Task: estimate the r2SCAN's bands fitted to HSE06's (with spin-orbit coupling) result for Ge1 Sn3 (space group Pmn2_1) (temperature: 300, bands: hse06, doping: 18).
Answer: HSE06+SOC band gap of the bands used (negative for band overlap) 0.06 eV

Q: What does r2SCAN's bands fitted to HSE06's (with spin-orbit coupling) give for cubic Li3N (temperature: 600, bands: hse06, doping: 21)?
A: The HSE06+SOC band gap of the bands used (negative for band overlap) is 4.93 eV.

Task: estimate the r2SCAN's bands fitted to HSE06's (with spin-orbit coupling) result for pyrite-type MgO2 (temperature: 600, bands: hse06, doping: 21).
Answer: HSE06+SOC band gap of the bands used (negative for band overlap) 6.56 eV

Q: What does r2SCAN's bands fitted to HSE06's (with spin-orbit coupling) give for As2 Cd1 (space group I4_122) (temperature: 900, bands: hse06, doping: 19)?
A: The HSE06+SOC band gap of the bands used (negative for band overlap) is 0.93 eV.

Q: What does r2SCAN's bands fitted to HSE06's (with spin-orbit coupling) give for Mo1 S2 Te2 Zr1 (space group P-3m1) (temperature: 300, bands: hse06, doping: 20)?
A: The HSE06+SOC band gap of the bands used (negative for band overlap) is -0.03 eV.

Q: What does r2SCAN's bands fitted to HSE06's (with spin-orbit coupling) give for CuCoO2 delafossite (temperature: 600, bands: hse06, doping: 21)?
A: The HSE06+SOC band gap of the bands used (negative for band overlap) is 2.43 eV.

Q: What does r2SCAN's bands fitted to HSE06's (with spin-orbit coupling) give for Ca1 O2 (space group Cmce) (temperature: 600, bands: hse06, doping: 21)?
A: The HSE06+SOC band gap of the bands used (negative for band overlap) is 4.94 eV.

Task: estimate the r2SCAN's bands fitted to HSE06's (with spin-orbit coupling) result for As1 Cd1 Sb1 (space group I2_12_12_1) (temperature: 600, bands: hse06, doping: 19).
Answer: HSE06+SOC band gap of the bands used (negative for band overlap) 0.47 eV

Q: What does r2SCAN's bands fitted to HSE06's (with spin-orbit coupling) give for K3 Sb1 Te3 (space group P2_13) (temperature: 600, bands: hse06, doping: 21)?
A: The HSE06+SOC band gap of the bands used (negative for band overlap) is 2.17 eV.

Q: What does r2SCAN's bands fitted to HSE06's (with spin-orbit coupling) give for Cd1 Sb8 Zn3 (space group P2_1) (temperature: 600, bands: hse06, doping: 19)?
A: The HSE06+SOC band gap of the bands used (negative for band overlap) is 1.15 eV.

Q: What does r2SCAN's bands fitted to HSE06's (with spin-orbit coupling) give for Ag3Cu8AuO6 (space group C2/m) (temperature: 600, bands: hse06, doping: 19)?
A: The HSE06+SOC band gap of the bands used (negative for band overlap) is 1.79 eV.

Task: estimate the r2SCAN's bands fitted to HSE06's (with spin-orbit coupling) result for P4 Se3 (space group R3m) (temperature: 600, bands: hse06, doping: 21).
Answer: HSE06+SOC band gap of the bands used (negative for band overlap) 2.35 eV

Q: What does r2SCAN's bands fitted to HSE06's (with spin-orbit coupling) give for Sb2 Te3 (space group Pnma) (temperature: 600, bands: hse06, doping: 19)?
A: The HSE06+SOC band gap of the bands used (negative for band overlap) is 0.45 eV.

Q: What does r2SCAN's bands fitted to HSE06's (with spin-orbit coupling) give for Al2 Ru1 (space group I4/mmm)?
A: The HSE06+SOC band gap of the bands used (negative for band overlap) is 0.45 eV.

Q: What does r2SCAN's bands fitted to HSE06's (with spin-orbit coupling) give for cuprite Cu2O?
A: The HSE06+SOC band gap of the bands used (negative for band overlap) is 1.92 eV.

Q: What does r2SCAN's bands fitted to HSE06's (with spin-orbit coupling) give for Bi1 Rh1 Te1 (space group P2_13) (temperature: 600, bands: hse06, doping: 19)?
A: The HSE06+SOC band gap of the bands used (negative for band overlap) is 0.27 eV.

Q: What does r2SCAN's bands fitted to HSE06's (with spin-orbit coupling) give for B6 Sc2 W1 (space group R-3m) (temperature: 600, bands: hse06, doping: 20)?
A: The HSE06+SOC band gap of the bands used (negative for band overlap) is -0.89 eV.

Q: What does r2SCAN's bands fitted to HSE06's (with spin-orbit coupling) give for B4 W1 (space group P6_3/mmc) (temperature: 600, bands: hse06, doping: 20)?
A: The HSE06+SOC band gap of the bands used (negative for band overlap) is -0.92 eV.

Task: estimate the r2SCAN's bands fitted to HSE06's (with spin-orbit coupling) result for Na2AuP (space group Cmcm) (temperature: 600, bands: hse06, doping: 19).
Answer: HSE06+SOC band gap of the bands used (negative for band overlap) 0.68 eV

Task: estimate the r2SCAN's bands fitted to HSE06's (with spin-orbit coupling) result for BiGeTe3 (space group R-3) (temperature: 900, bands: hse06, doping: 20).
Answer: HSE06+SOC band gap of the bands used (negative for band overlap) 0.36 eV

Q: What does r2SCAN's bands fitted to HSE06's (with spin-orbit coupling) give for Ge1 Ru2 Si1 (space group P2_1) (temperature: 600, bands: hse06, doping: 19)?
A: The HSE06+SOC band gap of the bands used (negative for band overlap) is 0.53 eV.

Q: What does r2SCAN's bands fitted to HSE06's (with spin-orbit coupling) give for La2 O5 Sc2 (space group Imma)?
A: The HSE06+SOC band gap of the bands used (negative for band overlap) is 0.02 eV.

Q: What does r2SCAN's bands fitted to HSE06's (with spin-orbit coupling) give for CuScOSe (space group P4/nmm) (temperature: 600, bands: hse06, doping: 21)?
A: The HSE06+SOC band gap of the bands used (negative for band overlap) is 2.19 eV.

Q: What does r2SCAN's bands fitted to HSE06's (with spin-orbit coupling) give for Bi2 Ca1 Sn1 (space group I-42d) (temperature: 300, bands: hse06, doping: 20)?
A: The HSE06+SOC band gap of the bands used (negative for band overlap) is 0.17 eV.

Task: estimate the r2SCAN's bands fitted to HSE06's (with spin-orbit coupling) result for stannite-type Cu2ZnSiS4 (temperature: 600, bands: hse06, doping: 21).
Answer: HSE06+SOC band gap of the bands used (negative for band overlap) 2.52 eV

Q: What does r2SCAN's bands fitted to HSE06's (with spin-orbit coupling) give for Os1 Te2 (space group Pa-3) (temperature: 600, bands: hse06, doping: 21)?
A: The HSE06+SOC band gap of the bands used (negative for band overlap) is 0.32 eV.

Task: estimate the r2SCAN's bands fitted to HSE06's (with spin-orbit coupling) result for Cu2 Rb1 Te4 V1 (space group Ama2) (temperature: 600, bands: hse06, doping: 19).
Answer: HSE06+SOC band gap of the bands used (negative for band overlap) 1.08 eV

Q: What does r2SCAN's bands fitted to HSE06's (with spin-orbit coupling) give for Al1 Au1 Cu1 Ga1 Te4 (space group I-4) (temperature: 600, bands: hse06, doping: 19)?
A: The HSE06+SOC band gap of the bands used (negative for band overlap) is 0.54 eV.

Task: estimate the r2SCAN's bands fitted to HSE06's (with spin-orbit coupling) result for CdGaSbTe (space group R3m) (temperature: 300, bands: hse06, doping: 20).
Answer: HSE06+SOC band gap of the bands used (negative for band overlap) 0.32 eV

Q: What does r2SCAN's bands fitted to HSE06's (with spin-orbit coupling) give for Bi4 Pb5 Se2 Sn2 Te11 (space group P-1) (temperature: 600, bands: hse06, doping: 19)?
A: The HSE06+SOC band gap of the bands used (negative for band overlap) is 0.30 eV.

Q: What does r2SCAN's bands fitted to HSE06's (with spin-orbit coupling) give for Ge1 Rh1 Te1 (space group Pbca) (temperature: 600, bands: hse06, doping: 21)?
A: The HSE06+SOC band gap of the bands used (negative for band overlap) is 0.64 eV.

Task: estimate the r2SCAN's bands fitted to HSE06's (with spin-orbit coupling) result for Br6 Cs2 Hg1 Mg1 (space group Fm-3m) (temperature: 600, bands: hse06, doping: 21).
Answer: HSE06+SOC band gap of the bands used (negative for band overlap) 1.63 eV